Ba3FeN3 (space group P63/m), S_{N}, site fraction 1/12
functional: DFT-PBEsol
D(E) averaged from about 0.4 eV below to about 0.4 eV above E_F: 0.421 states/eV per atom
spin polarization ratio near the Fermi energy: 2.47 %
total magnetic moment per cell: 1.198 μ_B
max. atomic spin moment m_s: 1.341 μ_B

Nb2Mo3 (space group P4/mmm), neutral V_{Mo} (site 4 of 4), cell size N_atoms = 40
functional: BEEF-vdW
D(E) averaged from about 0.4 eV below to about 0.4 eV above E_F: 0.714 states/eV per atom

TiTaPt2Al4 (space group Pmm2), neutral C_{i}, cell size N_atoms = 32
functional: GAM
D(E) averaged from about 0.4 eV below to about 0.4 eV above E_F: 0.615 states/eV per atom

Hf4InC2As (space group P-6m2), neutral C_{As}, cell size N_atoms = 32
functional: DFT-r2SCAN
D(E) averaged from about 0.4 eV below to about 0.4 eV above E_F: 0.382 states/eV per atom

La2RhIn8 (space group P4/mmm)
functional: HSEsol
remark: doubtful: the average over energy may be far from the value at the Fermi level itself, and can even change the other way
D(E) averaged from about 0.4 eV below to about 0.4 eV above E_F: 0.325 states/eV per atom

Ti3Ga (space group Pm-3n), neutral H_{i}, cell size N_atoms = 32
functional: HISS
D(E) averaged from about 0.4 eV below to about 0.4 eV above E_F: 0.906 states/eV per atom

CoNi2 (space group I41/amd)
functional: BEEF-vdW
D(E) averaged from about 0.4 eV below to about 0.4 eV above E_F: 1.245 states/eV per atom
spin polarization ratio near the Fermi energy: -74.43 %
max. atomic spin moment m_s: 1.727 μ_B

Zr4InC2S (space group P-6m2), neutral V_{Zr} (site 1 of 2), cell size N_atoms = 32
functional: DFT-r2SCAN
D(E) averaged from about 0.4 eV below to about 0.4 eV above E_F: 0.301 states/eV per atom

Zr6NiGa2 (space group P-62m)
functional: TM
D(E) averaged from about 0.4 eV below to about 0.4 eV above E_F: 1.078 states/eV per atom

FePt3 (space group P4/mmm), Ga_{Pt} (site 2 of 2), site fraction 1/24
functional: DFT-PBEsol
D(E) averaged from about 0.4 eV below to about 0.4 eV above E_F: 0.883 states/eV per atom
total magnetic moment per cell: 0.092 μ_B
max. atomic spin moment m_s: 3.295 μ_B

Ru2B3 (space group P63/mmc), Ag_{Ru}, site fraction 1/16
functional: DFT-HSE06
D(E) averaged from about 0.4 eV below to about 0.4 eV above E_F: 0.157 states/eV per atom

Zr5Pb3Sn (space group P63/mcm), Al_{Sn}, site fraction 1/4
functional: DFT-r2SCAN
D(E) averaged from about 0.4 eV below to about 0.4 eV above E_F: 0.586 states/eV per atom